First-principles data

We ran HSE on a Si vacancy with added 2 H near the interface of SiO2 on Si0.75Ge0.25(001) strained to Si (0.9 Å into the Si0.75Ge0.25 from interface 1) (remark: one site in one model) and found that its net spin moment, q = +1 is 1 Bohr magnetons and its maximum Hirshfeld spin moment on a single atom (Si), charge state +1 is 0.49 Bohr magnetons.
When a near-interface V_O–H complex for SiO2 on polar-face 4H-SiC (5.0 Å deep in amorphous SiO2 measured from interface 1, SiO2 on the (0001) Si face of 4H-SiC) is calculated with HSE (remark: one site in one model; the passivant doesn't stay bonded at the defect; its depth differs with its charge), the net spin moment, q = +3 is 0.00 Bohr magnetons, the H–O bond length, the shortest bond of the H atom, in charge state +3 is 0.977 angstrom and the IAO charge of the H atom, charge state +3 is 0.43 e.
When a Si vacancy near the SiO2/relaxed Si0.5Ge0.5(001) interface (8.9 Å from interface 2 on the Si0.5Ge0.5 side, at a site with 2 Ge and 2 Si nearest neighbours) is calculated with HSE (remark: one site in one model), the net spin moment, q = -1 is 1 Bohr magnetons, the shortest interatomic distance across the vacant site, Si-Ge, for charge state q = -1 is 3.14 angstrom and the maximum Hirshfeld spin moment on a single atom (Si), charge state -1 is 0.27 Bohr magnetons.